The reaction [C4H9S]* + RuCpEt(CO)2 → [C4H9S]Ru(C5H5)Et(CO)* + CO (RuCpEt(CO)2 = dicarbonyl(cyclopentadienyl)(ethyl)ruthenium) at a full inhibitor layer of butanethiol (bound by BuSH → C4H9S* + ½ H2; 5.6 per nm²), less one molecule per cell, on clean TiN(100) (1.78 nm² cell) was studied in r2SCAN+rVV10 (remark: not checked against measurements; other bonds change too; the reference layer relaxed to a lower form), where its reaction energy between isolated reactants and isolated products equals 1.84 eV.
The reaction [C4H9S]* + LaCp3 → C5H5* + [C4H9S]La(C5H5)2* (LaCp3 = tris(cyclopentadienyl)lanthanum) at a full inhibitor layer of butanethiol (bound by BuSH + OH* → C4H9S* + H2O; 3.3 per nm²) on OH-terminated amorphous HfO₂ (6.7 OH nm⁻²) (1.19 nm² cell) was studied in optB88-vdW//r2SCAN+rVV10 (remark: not checked against measurements; in the adsorbed product the ligand only bridges to the surface; one patch of a glass that a learned potential made), where its reaction energy from the separated reactants to the adsorbed products equals -0.73 eV.